First-principles data

| formula | space group | case | functional | remark | result |
|---|---|---|---|---|---|
| YTaS4 | P2/m, monoclinic | - | r2SCAN+D3(BJ)+SOC | doubtful | electron effective mass 0.43 m_e |
| RbNa2Ag3P2 | R-3m | - | DFT-PBEsol | without LO-TO splitting | ω_max(Γ) 330 cm^-1 |
| Al2Sn2O7 | C2/c, monoclinic | at the lattice parameters of Al2Ge2O7 | DFT-PBEsol | - | computed lowest direct band-gap energy E_dir 1.956 eV |
| CoNi5Cu4 | P4/mmm, tetragonal | - | DFT-r2SCAN | - | largest single-site spin moment (m_max) 1.971 μ_B |
| SeS | P1, triclinic | under 1.5 GPa | DFT (LDA) | doubtful | directionally averaged hole effective mass (harmonic mean) 0.488 m_e |
| Rb2NiCl5 | I4mm, tetragonal | - | DFT-HSE06 | - | magnetic moment per atom 0.12 μ_B/atom |
| La4AsSe7 | P-4m2, tetragonal | - | SG4 | - | formation enthalpy -1.71 eV per atom |
| K3Na2AuO2Te | P-4m2 | +2% biaxial strain in the (001) plane, other dimensions held | r2SCAN+D4 | - | directionally averaged hole effective mass (harmonic mean) 1.644 m_e; ΔE vs. the undeformed cell 3.994 meV atom⁻¹; mean in-plane stress σ∥ (positive = tensile) 1.145 GPa |